Computed values

* Sc2RuNi in Fm-3m, neutral Ni-on-Ru antisite, 32-atom cell, from the pure elements: DFT-HSE06 (remark: doubtful: it includes the strain energy of another functional's geometry) E_f 0.73 eV
* LiO6Si2Ti pyroxene, (001)-oriented surface, 5.0 Å film: DFT-r2SCAN E_surf 1.67 J m⁻²